Calculated properties

Within HSE06 on r2SCAN geometries, an In atom (bonded to 5 O; to 7 O without the defect; 2.32 Å from the defect) at an O vacancy (charge 0; the missing O was bonded to 4 In; nearest metals In at 2.0 Å, In at 2.1 Å, In at 2.3 Å, In at 2.8 Å and In at 3.4 Å) in amorphous In2O3 (remark: such values missed their lab check, which had only other elements; a learned potential made the glass; the structure isn't a minimum in HSE06; it may ionize in a larger cell) is found to have a C_Q(¹¹⁵In) of -222 MHz.
An In atom (with a share of the trapped electrons; neighbours O at 2.06, 2.11 and 2.13 Å; nearest metal Ga at 2.64 Å; 5.34 Å from the defect) at interstitial H (charge -1; as a hydroxyl; nearest metals In at 2.5 Å, In at 2.7 Å, In at 2.7 Å, In at 2.7 Å and In at 2.8 Å) in a-In-Ga-O (cation ratio In:Ga = 2:1) was studied in LAK on r2SCAN geometries (remark: such values missed their lab check, which had only other elements; a learned potential made the glass; metals trap two of the electrons, and in HSE06 such forms are almost never as stable as charge +1; includes a lasting rearrangement of the glass), where its C_Q(¹¹⁵In) equals 355 MHz and its asymmetry parameter η of the electric field gradient tensor equals 0.13.
Within LAK on r2SCAN geometries, an In atom (with a share of the trapped electrons; neighbours O at 2.14, 2.16, 2.21 and 2.62 Å; nearest metal Zn at 2.65 Å; 3.39 Å from the defect) at interstitial H (charge -1; as a hydroxyl; nearest metals Zn at 2.4 Å, Zn at 2.6 Å, In at 2.7 Å, In at 2.8 Å and In at 2.8 Å) in a-In-Zn-O (cation ratio In:Zn = 2:1) (remark: such values missed their lab check, which had only other elements; a learned potential made the glass; it may ionize in a larger cell; metals trap two of the electrons, and in HSE06 such forms are almost never as stable as charge +1) is found to have a C_Q(¹¹⁵In) of -341 MHz and an asymmetry parameter η of the electric field gradient tensor of 0.64.
An In atom (bonded to 5 O at 2.05 to 2.50 Å) in a-In-Zn-O (cation ratio In:Zn = 5:1) (defect-free, melt-quenched sample 7) was studied in HSE06 on r2SCAN geometries (remark: such values missed their lab check, which had only other elements; a learned potential made the glass), where its C_Q(¹¹⁵In) equals 205 MHz.